Computed values

When Co3CuGa4 in Im-3m is calculated with r²SCAN+D3, the volume is 11.8 Å³ per atom.

We ran r²SCAN+rVV10 on Pb2PtSn3O12 in P2/c and found that its volume is 12.2 Å³ per atom.